Calculated properties

Np2NSb [R-3m], (11-20) surface, 5.0 Å film / LDA / density of states within about 0.2 eV of the Fermi level: 3.695 states/eV per atom / spin polarisation near the Fermi level: 74.69 %
BaZnAl3 [I-4m2] / HSE06 / density of states within about 0.2 eV of the Fermi level: 0.298 states/eV per atom